PBEsol run on Si: the Si(001) surface with 1 N, 1 O and 1 Si added, structure 775efa finished: total energy change from the initial state = -0.96 eV